Calculated properties

Q: What does LDA give for C$_{10}$H$_2$F$_4$O$_2$Te (space group P$\bar{1}$) (remark: doubtful: it includes the strain energy of another functional's geometry)?
A: The formation energy is -0.4 eV atom⁻¹.

Q: What does r2SCAN give for UCuSb$_2$ (space group P4/nmm)?
A: The formation energy is -0.4 eV atom⁻¹.